Cd2ZnSe2S [Imm2]
functional: r²SCAN
formation energy: -0.8 eV per atom

monoclinic C5 Nb1 Ti5 [Cm], spin-orbit: if heavy
functional: anisotropic Eliashberg theory in r²SCAN
superconducting temperature by anisotropic Eliashberg theory in r2SCAN, with any correction for spin-orbit coupling: 0.0 K

hexagonal As3 Si3 Ti10 [P-62m]
functional: r²SCAN
volume: 16 Å³ per atom

CuAl5 [P4/mmm]
functional: r²SCAN
shear modulus: 41 GPa
Young's modulus: 110 GPa

orthorhombic titanium monoboride (TiB) [Pnma]
functional: r²SCAN
product of λ and the phonons' mean square energy in r2SCAN, with any correction for spin-orbit coupling: 606 meV²
logarithmic mean energy of the phonons that couple in r2SCAN, with any correction for spin-orbit coupling: 39.0 meV
thermodynamic critical field at 0 K: 0 mT

cubic Ir1 Ni1 P1 [F-43m]
functional: r²SCAN
volume: 13 Å³ per atom

ScCu2Al [Fm-3m]
functional: r²SCAN
shear modulus: 57 GPa
Young's modulus: 147 GPa

tetragonal Fe5 Ni2 [I4/mmm]
functional: r²SCAN
net magnetic moment: 2.2 μB per atom

MgSn2O5 [Cc]
functional: r²SCAN
formation energy: -2.1 eV per atom

orthorhombic Ca2 Ga1 N4 P1 [Pmn2<sub>1</sub>]
functional: DD-r²SCANH with spin-orbit coupling
calculated band gap: 3.2 eV

rhombohedral Ag1 Al2 Pr1(0001) surface [R-3m]
functional: r²SCAN
work function: 2.5 eV

monoclinic S1 Se2 Zn3 [Cc]
functional: HSE06
calculated least direct gap: 2.68 eV